Computed values

| formula | system | method | remark | result |
|---|---|---|---|---|
| hydrogen-free diamond(100) (2×1) symmetric-dimer surface | Mo atom (bonded to 2 O and 2 Cl, and to 2 C of the surface) of intact adsorbed MoO2Cl2, coverage 0.99 per nm² | PBEsol ΔSCF on r2SCAN+rVV10 geometries | not checked against measurements; partly dissociated, with a bond stretched by over 18%; less sure, as electrons probably drifted into a level that the hole pulls down; less sure for a transition metal in a compound | core-level Mo 3d5/2 binding-energy shift (relative to Mo bonded to 2 O and 2 Cl in gaseous MoO2Cl2) -3.12 eV |
| (101)-oriented α-cristobalite SiO2 with a single-silanol surface concentration of 4.9 × 10¹⁴ cm⁻² | Mo atom (in a molecule with no bond to the surface; bonded to 12 C) of intact adsorbed Mo(C6H6)2, coverage 0.61 per nm² | PBEsol ΔSCF on r2SCAN+rVV10 geometries | not checked against measurements; less sure for a transition metal in a compound | core-level Mo 3d5/2 binding-energy shift (relative to Mo bonded to 12 C in gaseous Mo(C6H6)2) 0.14 eV |
| clean In0.5Ga0.5As(110) slab | Mo atom (bonded to 2 O and 2 Cl, and to As of the surface) of intact adsorbed MoO2Cl2, coverage 0.69 per nm² | PBEsol ΔSCF on r2SCAN+rVV10 geometries | not checked against measurements; the alloy is an ordered stand-in; less sure, as electrons probably drifted into a level that the hole pulls down; less sure for a transition metal in a compound | core-level Mo 3d5/2 binding-energy shift (relative to Mo bonded to 2 O and 2 Cl in gaseous MoO2Cl2) -3.62 eV |
| bare zinc-blende ZnS(110) | Mo atom (bonded to 2 O and 2 Cl, and to S of the surface) of intact adsorbed MoO2Cl2, coverage 0.82 per nm² | PBEsol ΔSCF on r2SCAN+rVV10 geometries | not checked against measurements; less sure, as electrons probably drifted into a level that the hole pulls down; less sure for a transition metal in a compound | core-level Mo 3d5/2 binding-energy shift (relative to Mo bonded to 2 O and 2 Cl in gaseous MoO2Cl2) -2.31 eV |